DFT results

Crystal  Space group  Method  Result
ZrVCu<sub>2</sub>Ge<sub>4</sub>  No. 99  DFT-PBEsol  density of states within about 0.2 eV of the Fermi energy 0.287 states/eV per atom; shear modulus (VRH average) 85.19 GPa; Young's modulus (Voigt–Reuss–Hill average) 211.9 GPa; c<sub>11</sub> 233.4 GPa; c<sub>12</sub> 98.11 GPa; c<sub>13</sub> 92.94 GPa
SrMoPO<sub>2</sub>  No. 123  DFT-PBEsol  density of states within about 0.2 eV of the Fermi energy 0.317 states/eV per atom